Computed values

r2SCAN shifted to the HSE06 gap predicts that Y4Ge3S12 (#161) has a direct absorption edge (α = 1 μm⁻¹) of 3.13 eV, a calculated absorption onset relative to the band gap of 0.18 eV, a direct absorption edge (α = 10 μm⁻¹) of 3.61 eV, a direct absorption coefficient at 589 nm of 0.00 per μm and a maximum theoretical PV efficiency for a 0.5-micrometer-thick absorber (direct absorption only) of 3.2 %.
r2SCAN shifted to the HSE06 gap predicts that FrAgGeF6 (P312) has a direct absorption edge (α = 1 μm⁻¹) of 7.46 eV, a calculated absorption onset relative to the band gap of 2.50 eV, a direct absorption edge (α = 10 μm⁻¹) of 8.30 eV, a direct absorption coefficient at 589 nm of 0.00 per μm and a maximum theoretical PV efficiency for a 0.5-micrometer-thick absorber (direct absorption only) of 0.0 %.
r2SCAN shifted to the HSE06 gap predicts that Cs2Rb4Be2O5 (#12) has a direct absorption edge (α = 1 μm⁻¹) of 4.32 eV, a calculated absorption onset relative to the band gap of 0.53 eV, a direct absorption edge (α = 10 μm⁻¹) of 5.17 eV, a direct absorption coefficient at 589 nm of 0.00 per μm and a maximum theoretical PV efficiency for a 0.5-micrometer-thick absorber (direct absorption only) of 0.0 %.
r2SCAN shifted to the HSE06 gap predicts that Ca2Cu(PO4)2 (#2) has a direct absorption edge (α = 1 μm⁻¹) of 4.91 eV, a calculated absorption onset relative to the band gap of 0.59 eV, a direct absorption edge (α = 10 μm⁻¹) of 5.04 eV, a direct absorption coefficient at 589 nm of 0.00 per μm and a maximum theoretical PV efficiency for a 0.5-micrometer-thick absorber (direct absorption only) of 0.0 %.